V3Ru5 (Pbam), (100) surface, 7.8 Å film by DFT (r2SCAN) → mean density of states in a window of roughly ±0.2 eV centred on EF 0.806 states/eV per atom
intermetallic Mg₃Y₂Au₄(101̄0) (P3̄m1, No. 164), slab thickness = 16.4 Å by DFT (r2SCAN) → calculated band gap 0.0 eV
intermetallic Ag₈Al₃Ga₃ (Pm, No. 6) by BEEF-vdW → mean density of states in a window of roughly ±0.4 eV centred on EF 0.290 states/eV per atom
intermetallic Y₄Ni₃Bi₈ (P4̄m2, No. 115), neutral point defect Bi(Ni) (site 3 of 3), 30-atom supercell, elemental reference states by DFT (r2SCAN) (remark: doubtful) → formation energy E_f 2.3 eV
CaFSe₂Y (P4/nmm, No. 129), neutral point defect Y(Ca), 30-atom supercell, elemental reference states by SevenNet-0 (machine-learned potential) → formation energy E_f -0.9 eV
nickel silver gold carbide Ni₉Ag₂AuC₃ (P3̄m1, No. 164) by DFT (r2SCAN) → mean density of states in a window of roughly ±0.4 eV centred on EF 0.766 states/eV per atom, DOS spin polarization near EF -11.63 %, maximum atom-resolved spin moment 0.297 μ_B
intermetallic YPd₆Bi (P4/mmm, No. 123) by DFT (r2SCAN) → volume 17 Å³ per atom
CrSbS3 (Pnma), (001) surface, 18.8 Å film by HSE12 → magnetic moment per atom 0.6 μB/atom
BaO₇P₂Zn (P1̄, No. 2), point defect Ga(Zn), substituted fraction x = 1/4 by hybrid DFT (HSE06) → calculated largest Eg near the Fermi energy 3.463 eV, calculated energy separation between the highest filled and lowest empty states 1.903 eV, net spin magnetization integrated over the cell 1 μ_B, maximum atom-resolved spin moment 0.258 μ_B
intermetallic Ta₃Ru₄Al (R3̄m, No. 166), point defect Nb(Ta) (8-fold site), substituted fraction x = 1/12 by r2SCAN+rVV10 → ΔE_sub 0.2 eV
Zr2Ag2Si3Ge (P-4m2) by DFT (r2SCAN) → mean density of states in a window of roughly ±0.4 eV centred on EF 0.381 states/eV per atom, mixing energy relative to ZrAgGe₂ and ZrAgSi₂ in the P4/nmm structure 9.391 meV per atom
barium ruthenium oxide Ba₃Ru₂O₇ (I4/mmm, No. 139), point defect Cl(O) (site 2 of 3), 7.14% Cl-doped by DFT (r2SCAN) → length of lattice vector a 4.011 Å, lattice constant c 25.59 Å, mean nearest-neighbor distance dNN of the dopant site 3.213 Å, relative change in mean atomic volume 19.16 %
As₂BeSi (Pmn2₁, No. 31) by DFT (PBEsol) → bulk modulus B0 79 GPa
intermetallic VCr₂Mn₃(101) (P4/mmm, No. 123), slab thickness = 8.0 Å by hybrid DFT (HSE06) → mean density of states in a window of roughly ±0.2 eV centred on EF 0.557 states/eV per atom
hafnium ruthenium platinum silicide HfRuPtSi₂ (I4̄m2, No. 119), (100) facet, slab thickness = 7.9 Å by DFT (PBEsol) → E_vac − EF 4.8 eV
SbScTe(010) (Pnma, No. 62), slab thickness = 8.1 Å by hybrid DFT (HSE06) (remark: doubtful) → calculated Eg (direct) 0.264 eV